- Ca2InTaO6 in P21/c: r2SCANh (remark: without LO-TO splitting) maximum zone-center phonon frequency (no LO-TO splitting) 810 cm⁻¹
- AlAgTe₂ in I4̄2d, no. 122: HSEsol net spin moment 0.0 Bohr magnetons per atom
- ν-DyBO3 in P-1: r²SCAN ΔE_f -3.4 eV per atom
- Ga₂SbP in I4̄2d, no. 122, (110)-oriented surface: r2SCAN+rVV10 surface formation energy 0.8 J m⁻²